Interstitial H next to interstitial N in 4H-SiC (space group P63mc) (4H polytype, charge 0, Cs symmetry, local vibrational mode: the 7th highest of 8, in a phonon gap) was studied in r2SCAN meta-GGA, where its kinetic energy distribution (KED) fraction for one carbon atom in the vicinity of the defect equals 0.24, its fraction of the mode's kinetic energy on a C atom 1.09 Å from the defect's H atom equals 0.21, its fractional contribution of the defect's nitrogen atom to the kinetic energy of the mode equals 0.09, its fraction of the mode's kinetic energy on a Si atom 1.69 Å from the defect's N atom equals 0.08, its fractional contribution of a nearby silicon atom to the kinetic energy of the mode (greater of 2 such contributions) equals 0.05 and its fractional contribution of a nearby silicon atom to the kinetic energy of the mode (lesser of 2 such contributions) equals 0.05.
Within r2SCAN meta-GGA, a complex of a substitutional B impurity and a substitutional Sb impurity in Si (charge 0, C3v symmetry, local vibrational mode: the highest of 2, 2-fold degenerate) is found to have a fractional contribution of the defect's boron atom to the kinetic energy of the mode of 0.80, a kinetic energy fraction of the mode localised on the largest contributor of the 3 Si neighbours at 2.08 Å from the defect B of 0.06, a kinetic energy fraction of the mode localized on the 2nd largest contributor of the 3 Si neighbors at 2.08 Å from the defect B of 0.06 and a squared amplitude of the normalised mass-weighted eigenvector on a Si atom 2.08 Å from the defect B, 3rd largest of 3 such values of 0.06.
Within r2SCAN meta-GGA, substitutional Be on the Hf site in monoclinic HfO<sub>2</sub> (space group P2<sub>1</sub>/c, #14) (charge -2, C1 symmetry, local vibrational mode: the highest of 2) is found to have a fractional contribution of the defect's beryllium atom to the kinetic energy of the mode of 0.69, a normalized kinetic energy distribution (KED) weight in the mode for a neighboring O atom 1.53 Å away from the defect's Be of 0.18 and a normalized kinetic energy distribution (KED) weight in the mode for a neighboring O atom 1.55 Å away from the defect's Be of 0.08.
A complex of substitutional B on the Si site and interstitial H in quartz (SiO<sub>2</sub>) (space group P3<sub>2</sub>21, #154) (charge 0, C1 symmetry, local vibrational mode: the 6th highest of 7, in a phonon gap) was studied in r2SCAN meta-GGA, where its normalized kinetic energy distribution (KED) weight in the mode for a neighboring O atom 0.97 Å away from the defect's H equals 0.29, its normalized kinetic energy distribution (KED) weight of the Si atom contributing most to the mode out of 3 nearby equals 0.19, its normalized kinetic energy distribution (KED) weight in the mode for a neighboring O atom 1.38 Å away from the defect's B equals 0.10, its fractional contribution of the defect's boron atom to the kinetic energy of the mode equals 0.09, its fractional contribution of a nearby silicon atom to the kinetic energy of the mode (2nd highest of 3 such contributions) equals 0.07 and its fractional contribution of the defect's hydrogen atom to the kinetic energy of the mode equals 0.07.
C on Si's site next to Ti on Si's site in beta-Si3N4 (space group P63/m) (charge 0, Cs symmetry, local vibrational mode: the highest of 2, in a phonon gap) was studied in r2SCAN meta-GGA (remark: may lie within the host's longitudinal optical band), where its normalized kinetic energy distribution (KED) weight in the mode for a neighboring N atom 1.47 Å away from the defect's C equals 0.23, its fractional contribution of the defect's carbon atom to the kinetic energy of the mode equals 0.18, its normalized kinetic energy distribution (KED) weight in the mode for a neighboring N atom 1.52 Å away from the defect's C equals 0.09, its normalized kinetic energy distribution (KED) weight in the mode for a neighboring N atom 1.55 Å away from the defect's C equals 0.07, its normalized kinetic energy distribution (KED) weight in the mode for a neighboring N atom 1.56 Å away from the defect's C equals 0.05 and its kinetic energy distribution (KED) fraction for one titanium atom in the vicinity of the defect equals 0.04.